First-principles data

DFT (r2SCAN) run on Sm3NiAlS7 (space group P63), at 600 K finished: κL,a = 0.85 W m⁻¹ K⁻¹, LTC along the b-axis = 0.85 W m⁻¹ K⁻¹, κL,c = 1.3 W m⁻¹ K⁻¹
r2SCAN + spin-orbit coupling run on sodium hexafluoroplatinate(IV) (space group No. 150), electrons in the conduction band (remark: The electrons are so heavy that they may hop rather than move in bands, which the calculation assumes) finished: thermoelectric power (TEP) at room temperature with doping of 1e+18 per cubic centimetre = -859 μV/K, thermoelectric power (TEP) at room temperature with doping of 1e+19 per cubic centimetre = -660 μV/K, thermoelectric power (TEP) at room temperature with doping of 1e+20 per cubic centimetre = -462 μV/K, thermoelectric power (TEP) at room temperature with doping of 1e+21 per cubic centimetre = -262 μV/K
r2SCAN+rVV10 run on hafnium(IV) sulfide (space group No. 166) finished: Hf RMS displacement per axis at 298 K = 0.096 Å, S RMS displacement per axis at 298 K = 0.093 Å
r2SCAN+rVV10 run on Ba2Sr2As2O (space group No. 139) finished: rms vibrational amplitude of barium in the c direction at 298 K = 0.104 Å, 298 K rms displacement ⟨u_⊥c²⟩^(1/2) of barium atoms = 0.121 Å, rms vibrational amplitude of strontium in the c direction at 298 K = 0.120 Å, 298 K rms displacement ⟨u_⊥c²⟩^(1/2) of strontium atoms = 0.094 Å, rms vibrational amplitude of arsenic in the c direction at 298 K = 0.092 Å, 298 K rms displacement ⟨u_⊥c²⟩^(1/2) of arsenic atoms = 0.104 Å